Calculated properties

When the rhombohedral Al1 As5 In4 (11$\bar{2}$0) surface in R3m, #160 (4.3-Å-thick slab) is calculated with GGA-PBE, the mean distance to the nearest neighbour is 2.566 Å, the distance between the film's outermost nuclei is 2.811 Å and the shortest distance between two atoms is 2.424 Å.

When the (100) surface of HfO2 in Pca21 (7.8 Å film) is calculated with GGA-PBEsol, the mean distance to the nearest neighbour is 1.983 Å, the distance between the film's outermost nuclei is 7.274 Å and the shortest distance between two atoms is 1.952 Å.

When the rhombohedral Cd1 S5 Zn4 (11$\bar{2}$0) surface in R3m, #160 (5.8-Å-thick slab) is calculated with GGA-PBEsol, the mean distance to the nearest neighbour is 2.288 Å, the distance between the film's outermost nuclei is 4.443 Å and the shortest distance between two atoms is 2.238 Å.

We ran GGA-PBE on the orthorhombic Ni1 Pt1 V1 (010) surface in Imm2, #44 (9.1-Å-thick slab) and found that its mean distance to the nearest neighbour is 2.527 Å, its distance between the film's outermost nuclei is 7.356 Å and its shortest distance between two atoms is 2.473 Å.

When the hexagonal Au1 Sn1 Y1 (10$\bar{1}$0) surface in P6$_{3}$mc, #186 (4.1-Å-thick slab) is calculated with GGA-PBE, the mean distance to the nearest neighbour is 2.835 Å, the distance between the film's outermost nuclei is 2.995 Å and the shortest distance between two atoms is 2.740 Å.

We ran GGA-PBEsol on the (100) surface of In4GaTe5 in C2/m (18.6 Å film) and found that its mean distance to the nearest neighbour is 2.954 Å, its distance between the film's outermost nuclei is 17.59 Å and its shortest distance between two atoms is 2.822 Å.

When the 6H-zinc monosulfide (10$\bar{1}$0) surface (4.4-Å-thick slab) is calculated with GGA-PBE, the mean distance to the nearest neighbour is 2.201 Å, the distance between the film's outermost nuclei is 3.968 Å and the shortest distance between two atoms is 2.088 Å.

We ran GGA-PBEsol on the (110) surface of cubic elemental iron (Fe) in Fm$\bar{3}$m, #225 (7.2-Å-thick slab) (remark: doubtful) and found that its mean distance to the nearest neighbour is 2.289 Å, its distance between the film's outermost nuclei is 5.736 Å and its shortest distance between two atoms is 2.279 Å.

When a free-standing 2D crystal of hexagonal S1 Se1 Ti1 in P6$_{3}$mc, #186 (layer number N = 1) is calculated with PBE+D3(BJ), the mean distance to the nearest neighbour is 2.472 Å, the height between the outermost atoms is 3.128 Å and the lattice constant a is 3.376 Å.

We ran GGA-PBEsol on the Ruddlesden–Popper KLaTiO$_{4}$ (100) surface (7.6-Å-thick slab) and found that its mean distance to the nearest neighbour is 2.086 Å, its distance between the film's outermost nuclei is 6.048 Å and its shortest distance between two atoms is 1.713 Å.

We ran r²SCAN on the orthorhombic Ge1 Sc2 Se1 Te3 (010) surface in Imm2, #44 (11.6-Å-thick slab) and found that its mean distance to the nearest neighbour is 2.697 Å, its distance between the film's outermost nuclei is 9.237 Å and its shortest distance between two atoms is 2.533 Å.

We ran GGA-PBEsol on the (100) surface of Ni3Fe in Pmmn (6.0 Å film) and found that its mean distance to the nearest neighbour is 2.426 Å, its distance between the film's outermost nuclei is 3.999 Å and its shortest distance between two atoms is 2.420 Å.